Computed values

Compound & System & Functional & Remark & Energy relative to the adsorbed state F* [eV] \\
\hline
Mo(100) with subsurface interstitial F & F coverage 10.1 atoms/nm² (8 per cell), most weakly bound atom at its most stable site 2.15–4.3 Å below the surface, the rest staying adsorbed & BEEF-vdW on rescaled rev-vdW-DF2 geometries & the same calculation in rev-vdW-DF2 missed its lab check on pure metals & 5.57 \\
subsurface F interstitial at the Si-terminated Mo$_3$Si(110) surface & F adlayer at 10.3 at./nm² (7 at./cell), most weakly held atom buried at its energetically preferred site no more than 2.15 Å down, rest of the layer still on the surface & RPBE on rescaled rev-vdW-DF2 geometries & the same calculation in rev-vdW-DF2 missed its lab check on pure metals; reference state: metastable, as a structure with another adatom moved lies lower & 4.98 \\